Computed values

SiGeCO6 in P2; MACE-MPA-0 (machine-learned potential); formation energy -1.8 eV/atom